{"compound": "RbGaBiH", "space_group": "P3m1, No. 156", "system": "neutral vacant hydrogen site (VH), pure-element reservoirs, 36-atom supercell", "method": "r2SCAN", "energy of formation [eV]": 0.69}
{"compound": "ordered Sn0.2Ge0.8Se0.4Te0.6", "space_group": "R3m, No. 160", "system": "bismuth at the selenium position (BiSe) (site 1 of 2), 1 in every 8 substituted", "method": "HSE06", "calculated largest gap near E_F [eV]": 0.215, "calculated E_LUMO − E_HOMO [eV]": 0.000}
{"compound": "MgTiIrRh", "space_group": "F-43m, No. 216", "method": "HSE06", "density of states within about 0.4 eV of the Fermi energy [states/eV per atom]": 0.112}
{"compound": "InGaZnO4", "space_group": "R3m, No. 160", "system": "cobalt at the gallium position (CoGa), 1 in every 4 substituted", "method": "r2SCAN", "remark": "doubtful", "net spin magnetisation per cell [μB]": 2, "largest atomic spin magnetic moment [μB]": 1.764}
{"compound": "Mg2Ag2In", "system": "(100) thin film, thickness t ≈ 8 Å (ordered-cell indices), Au substitution at the outermost Ag sites", "method": "HISS", "density of states within about 0.2 eV of the Fermi energy [states/eV per atom]": 0.341}
{"compound": "Y2RuCo", "space_group": "P4/mmm", "method": "HSE06", "density of states within about 0.4 eV of the Fermi energy [states/eV per atom]": 0.410}
{"compound": "chi-WCo3", "method": "PBEsol+DMFT", "largest long-lived d-shell local moment in the paramagnetic state [μB]": 0.212, "largest instantaneous d-shell moment m_inst [μB]": 1.453}
{"compound": "Ge7SSe2Te4", "space_group": "Cm, No. 8", "system": "neutral vacant selenium site (VSe) (6-fold site), periodic cell with 42 atoms", "method": "PBEsol", "calculated E_LUMO − E_HOMO [eV]": 0.093}